Calculated properties

Pb2PaBr8 [C2/m] by r2SCAN+rVV10 => per-atom electron population of the occupied Br(4p) states 5.3, normalized first moment of the occupied Br 4p projected density of states about the VBM -3.31 eV
NpHIBr [R3m] by r2SCAN+rVV10 => per-atom electron population of the occupied Np(6d) states 2.0, per-atom electron population of the occupied Np(5f) states 4.2, normalized first moment of the occupied Np 5f projected density of states about the VBM -0.15 eV, per-atom electron population of the occupied H(1s) states 1.1, normalized first moment of the occupied H 1s projected density of states about the VBM -3.35 eV, per-atom electron population of the occupied I(5p) states 5.1